Simulation summary

Within MACE-MPA-0 (machine-learned potential), Mg2AuAgZnCd (P-6m2, no. 187) ((1,1) superlattice) is found to have an incompressibility of 65 GPa. In2IBr (Amm2, no. 38) ((1,1) superlattice) was studied in PBEsol, where its incompressibility equals 21 GPa. Within PBE, Ga2AsP (P-4m2) (3 + 3 superlattice) is found to have an incompressibility of 69 GPa. Within PET-OMat-S (machine-learned potential), Hf3Zr3C2N2 (Pm, no. 6) ((1,1) superlattice) is found to have an incompressibility of 168 GPa.